Calculated properties

Q: What does B3LYP-D4/C-PCM give for INT2 for cleavage of the Ta-O bond of the Ta2O5 model cluster TaO(OH)2-OTaO(OH)2 by F⁻ in aqueous solution (6 further explicit waters, etchant at 1 mol/L, a path on which the metal first binds the new group; at this point: with the bond whole and a new group other than water on the metal)?
A: The Ta–O distance to the leaving group is 2.279 angstrom, the Ta–F distance to the incoming group is 2.016 angstrom and the angle between the newly formed bond and the leaving-group bond is 81 deg.